When Hf₃SSeTe₄ (space group P3m1) is calculated with HSE06+D3(BJ), the density of states within about 0.4 eV of the Fermi level is 0.098 states/eV per atom.